Computed values

When a Ga atom (bonded to 4 O at 1.82 to 1.89 Å) (the higher in coupling of 2 such) in a-Ga-Zn-O (cation ratio Ga:Zn = 1:5) (melt-quench model no. 5, without defects) is calculated with HSE06 on r2SCAN geometries (remark: such values missed their lab check; a learned potential made the glass), the ⁷¹Ga quadrupole coupling constant (C_Q) is -13.6 MHz.

When a Ga atom (bonded to 4 O; 3.60 Å from the defect) at interstitial H (charge -1; as a hydroxyl; nearest metals Ga at 2.2 Å, Ga at 2.7 Å, Ga at 2.7 Å, Ga at 2.8 Å and In at 3.0 Å) in In-Ga-Zn oxide (amorphous, 1:4:1 metal atomic ratio) is calculated with r²SCAN (remark: such values missed their lab check; a learned potential made the glass; metals trap two of the electrons, and in HSE06 such forms are almost never as stable as charge +1; includes a lasting rearrangement of the glass; the sign means little, as η is near 1), the ⁷¹Ga quadrupole coupling constant (C_Q) is 7.7 MHz and the electric-field-gradient (EFG) asymmetry η is 0.90.

When a Ga atom (bonded to 5 O; to 4 O without the defect; 3.68 Å from the defect) at interstitial H (charge -1; as H on metal; nearest metals Ga at 1.8 Å, In at 2.1 Å, In at 2.4 Å, In at 3.3 Å and Ga at 3.5 Å) in a-In-Ga-O (cation ratio In:Ga = 1:2) is calculated with r²SCAN (remark: such values missed their lab check; a learned potential made the glass; usually not the lowest form at this charge; includes a lasting rearrangement of the glass), the ⁷¹Ga quadrupole coupling constant (C_Q) is 22.5 MHz and the electric-field-gradient (EFG) asymmetry η is 0.23.

When a Ga atom (bonded to 5 O; 2.65 Å from the defect) at an O vacancy (charge 0; the missing O was bonded to 1 In, 2 Ga and 1 Zn; nearest metals In at 1.6 Å, Ga at 1.6 Å, Ga at 2.7 Å, Zn at 3.1 Å and Ga at 3.2 Å) in In-Ga-Zn oxide (amorphous, 3:2:1 metal atomic ratio) is calculated with r²SCAN (remark: such values missed their lab check; a learned potential made the glass; the structure isn't a minimum in HSE06), the ⁷¹Ga quadrupole coupling constant (C_Q) is 27.5 MHz and the electric-field-gradient (EFG) asymmetry η is 0.28.

When a Ga atom (bonded to 4 O at 1.82 to 1.92 Å) in a-Ga-Zn-O (cation ratio Ga:Zn = 2:1) (melt-quench model no. 3, without defects) is calculated with HSE06 on r2SCAN geometries (remark: such values missed their lab check; a learned potential made the glass), the ⁷¹Ga quadrupole coupling constant (C_Q) is 22.1 MHz.

When a Ga atom (bonded to 4 O; to 5 O without the defect; 2.72 Å from the defect) at interstitial H (charge +1; as a hydroxyl; nearest metals Ga at 2.3 Å, Ga at 2.5 Å, Ga at 2.6 Å, Ga at 2.7 Å and Ga at 2.9 Å) in a-In-Ga-O (cation ratio In:Ga = 1:5) is calculated with LAK on r2SCAN geometries (remark: such values missed their lab check; a learned potential made the glass; the sign means little, as η is near 1), the ⁷¹Ga quadrupole coupling constant (C_Q) is 21.3 MHz.

When a Ga atom (bonded to 4 O; 3.67 Å from the defect) at an O vacancy holding two H (charge 0; as two H on metals; the missing O was bonded to 2 In and 2 Zn; nearest metals In at 2.0 Å, Zn at 2.1 Å, Zn at 2.2 Å, In at 2.9 Å and Ga at 3.1 Å) in In-Ga-Zn oxide (amorphous, 1:1:4 metal atomic ratio) is calculated with r²SCAN (remark: such values missed their lab check; a learned potential made the glass), the ⁷¹Ga quadrupole coupling constant (C_Q) is -25.4 MHz and the electric-field-gradient (EFG) asymmetry η is 0.59.

When a Ga atom (neighbours O at 1.88, 1.95, 1.97 and 2.03 Å; H at 1.58 Å; nearest metal Ga at 2.99 Å; 1.58 Å from the defect) at an O vacancy holding two H (charge 0; as two H on metals; the missing O was bonded to 1 In, 2 Ga and 1 Zn; nearest metals Ga at 2.0 Å, Ga at 2.2 Å, In at 2.3 Å, Zn at 2.8 Å and Ga at 3.4 Å) in In-Ga-Zn oxide (amorphous, 2:3:1 metal atomic ratio) is calculated with HSE06 on r2SCAN geometries (remark: such values missed their lab check; a learned potential made the glass; the sign means little, as η is near 1), the ⁷¹Ga quadrupole coupling constant (C_Q) is -30.1 MHz and the electric-field-gradient (EFG) asymmetry η is 0.99.

When a Ga atom (bonded to 4 O and 1 H; to 5 O without the defect; 1.74 Å from the defect) at an O vacancy holding two H (charge 0; as two H on metals; the missing O was bonded to 3 Ga; nearest metals Ga at 1.7 Å, Ga at 1.9 Å, Ga at 2.1 Å, Zn at 2.9 Å and Ga at 3.0 Å) in a-Ga-Zn-O (cation ratio Ga:Zn = 5:1) is calculated with HSE06 on r2SCAN geometries (remark: such values missed their lab check; a learned potential made the glass; the sign means little, as η is near 1), the ⁷¹Ga quadrupole coupling constant (C_Q) is 21.7 MHz.

When a Ga atom (bonded to 6 O; 2.93 Å from the defect) at interstitial H (charge -1; as H on metal; nearest metals Ga at 1.7 Å, In at 1.9 Å, Ga at 2.9 Å, Ga at 3.0 Å and In at 3.5 Å) in amorphous In-Ga oxide (In:Ga = 1:1) is calculated with LAK on r2SCAN geometries (remark: such values missed their lab check; a learned potential made the glass; usually not the lowest form at this charge), the ⁷¹Ga quadrupole coupling constant (C_Q) is 15.1 MHz.

We ran HSE06 on r2SCAN geometries on a Ga atom (bonded to 5 O; 2.39 Å from the defect) at interstitial H (charge +1; as a hydroxyl; nearest metals Ga at 2.4 Å, In at 2.5 Å, Zn at 2.6 Å, Zn at 2.7 Å and In at 3.2 Å) in In-Ga-Zn oxide (amorphous, 2:1:3 metal atomic ratio) (remark: such values missed their lab check; a learned potential made the glass; includes a lasting rearrangement of the glass) and found that its ⁷¹Ga quadrupole coupling constant (C_Q) is -10.0 MHz.

When a Ga atom (bonded to 4 O; 3.98 Å from the defect) at an O vacancy holding two H (charge +2; as one H on metal and a hydroxyl; the missing O was bonded to 1 In, 1 Ga and 1 Zn; nearest metals Zn at 1.9 Å, Ga at 2.1 Å, In at 2.9 Å, Ga at 3.3 Å and Ga at 3.3 Å) in amorphous In-Ga-Zn oxide (In:Ga:Zn = 1:2:1) is calculated with LAK on r2SCAN geometries (remark: such values missed their lab check; a learned potential made the glass), the ⁷¹Ga quadrupole coupling constant (C_Q) is -11.5 MHz.

We ran LAK on r2SCAN geometries on a Ga atom (bonded to 4 O; to 5 O without the defect; 3.69 Å from the defect) at interstitial H (charge -1; as H on metal; nearest metals In at 1.8 Å, Ga at 2.1 Å, In at 2.7 Å, In at 2.9 Å and In at 3.3 Å) in a-In-Ga-O (cation ratio In:Ga = 3:1) (remark: such values missed their lab check; a learned potential made the glass; usually not the lowest form at this charge) and found that its ⁷¹Ga quadrupole coupling constant (C_Q) is 16.9 MHz.

When a Ga atom (bonded to 4 O; 3.33 Å from the defect) at an O vacancy holding two H (charge 0; as two H on metals; the missing O was bonded to 3 Ga; nearest metals Ga at 1.8 Å, Ga at 1.9 Å, Ga at 2.0 Å, Ga at 2.8 Å and Ga at 3.2 Å) in amorphous Ga2O3 is calculated with r²SCAN (remark: such values missed their lab check; a learned potential made the glass), the ⁷¹Ga quadrupole coupling constant (C_Q) is -14.7 MHz and the electric-field-gradient (EFG) asymmetry η is 0.47.

We ran HSE06 on r2SCAN geometries on a Ga atom (bonded to 4 O; 3.27 Å from the defect) at an O vacancy (charge +2; the missing O was bonded to 1 In, 2 Ga and 1 Zn; nearest metals In at 2.0 Å, Ga at 2.3 Å, Zn at 2.4 Å, Ga at 2.4 Å and In at 2.7 Å) in amorphous In-Ga-Zn oxide (In:Ga:Zn = 1:3:2) (remark: such values missed their lab check; a learned potential made the glass; includes a lasting rearrangement of the glass) and found that its ⁷¹Ga quadrupole coupling constant (C_Q) is -10.5 MHz.

We ran r²SCAN on a Ga atom (bonded to 4 O; 3.33 Å from the defect) at an O vacancy (charge 0; the missing O was bonded to 1 Ga and 2 Zn; nearest metals Zn at 1.6 Å, Ga at 1.6 Å, Zn at 2.1 Å, Zn at 3.3 Å and Ga at 3.3 Å) in In-Ga-Zn oxide (amorphous, 1:1:2 metal atomic ratio) (remark: such values missed their lab check; a learned potential made the glass; includes a lasting rearrangement of the glass; the sign means little, as η is near 1) and found that its ⁷¹Ga quadrupole coupling constant (C_Q) is 7.1 MHz and its electric-field-gradient (EFG) asymmetry η is 0.94.

We ran r²SCAN on a Ga atom (bonded to 4 O; 3.79 Å from the defect) at an O vacancy (charge +2; the missing O was bonded to 1 In, 1 Ga and 1 Zn; nearest metals Zn at 1.9 Å, In at 2.2 Å, Zn at 2.5 Å, Ga at 3.1 Å and Zn at 3.4 Å) in amorphous InGaZnO4 generated with a cooling rate of 270 K/ps (remark: such values missed their lab check; a learned potential made the glass; includes a lasting rearrangement of the glass) and found that its ⁷¹Ga quadrupole coupling constant (C_Q) is 14.0 MHz and its electric-field-gradient (EFG) asymmetry η is 0.83.

When a Ga atom (bonded to 4 O; 2.99 Å from the defect) at interstitial H (charge +1; as a hydroxyl; nearest metals Zn at 2.5 Å, Zn at 2.5 Å, Zn at 2.5 Å, Zn at 2.8 Å and Zn at 2.8 Å) in a-Ga-Zn-O (cation ratio Ga:Zn = 1:2) is calculated with LAK on r2SCAN geometries (remark: such values missed their lab check; a learned potential made the glass), the ⁷¹Ga quadrupole coupling constant (C_Q) is -13.8 MHz.

When a Ga atom (bonded to 4 O; 2.38 Å from the defect) at interstitial H (charge -1; as a hydroxyl; nearest metals Ga at 2.4 Å, In at 2.5 Å, Ga at 2.5 Å, Zn at 2.6 Å and Zn at 2.6 Å) in amorphous In-Ga-Zn oxide (In:Ga:Zn = 5:1:6) is calculated with HSE06 on r2SCAN geometries (remark: such values missed their lab check; a learned potential made the glass; it may ionize in a larger cell; metals trap two of the electrons, and in HSE06 such forms are almost never as stable as charge +1; includes a lasting rearrangement of the glass), the ⁷¹Ga quadrupole coupling constant (C_Q) is 15.5 MHz.

We ran HSE06 on r2SCAN geometries on a Ga atom (bonded to 4 O; to 5 O without the defect; 2.14 Å from the defect) at an O vacancy (charge +2; the missing O was bonded to 1 In and 2 Ga; nearest metals Ga at 2.1 Å, Ga at 2.2 Å, In at 2.3 Å, Ga at 3.2 Å and In at 3.5 Å) in amorphous In-Ga oxide (In:Ga = 2:1) (remark: such values missed their lab check; a learned potential made the glass; the sign means little, as η is near 1) and found that its ⁷¹Ga quadrupole coupling constant (C_Q) is -20.7 MHz.

We ran r²SCAN on a Ga atom (with a share of the trapped electrons; neighbours O at 1.86, 1.87 and 1.89 Å; H at 1.53 Å; nearest metal Zn at 2.90 Å; 1.53 Å from the defect) at an O vacancy with one H 3.9 Å away (charge -1; as H on metal; the missing O was bonded to 3 Ga; the metals nearest to the vacant site are Ga at 1.3 Å, Ga at 1.5 Å, Zn at 1.8 Å, Zn at 3.2 Å and Zn at 3.3 Å) in a-Ga-Zn-O (cation ratio Ga:Zn = 1:1) (remark: such values missed their lab check; a learned potential made the glass; metals trap two of the electrons) and found that its ⁷¹Ga quadrupole coupling constant (C_Q) is -27.1 MHz and its electric-field-gradient (EFG) asymmetry η is 0.37.

When a Ga atom (bonded to 4 O; 3.28 Å from the defect) at interstitial H (charge -1; as a hydroxyl; nearest metals In at 2.6 Å, In at 2.7 Å, In at 2.8 Å, Zn at 3.2 Å and In at 3.2 Å) in In-Ga-Zn oxide (amorphous, 4:1:1 metal atomic ratio) is calculated with LAK on r2SCAN geometries (remark: such values missed their lab check; a learned potential made the glass; it may ionize in a larger cell; metals trap two of the electrons, and in HSE06 such forms are almost never as stable as charge +1), the ⁷¹Ga quadrupole coupling constant (C_Q) is -14.5 MHz.